Computed values

| crystal | symmetry | system | theory | remark | result |
|---|---|---|---|---|---|
| Sr2Cu6P5(1 0 7) surface | I4/mmm | top layer Cu, then CuP | r2SCAN | - | change in distance of the outermost Cu atoms from the slab midplane on relaxation -0.67 Å |
| TbFe3(BO3)4(11-23) surface | R32 | top layer half a layer of O, then half a layer of Fe, B, 2 O, 2 O (out of 3 O), half a layer of B, Fe, 2 O, 2 O, B (out of BO) and 2 Fe, from the bulk band edges | HSE06 | 4f levels left out | electron affinity (EA) 4.22 eV |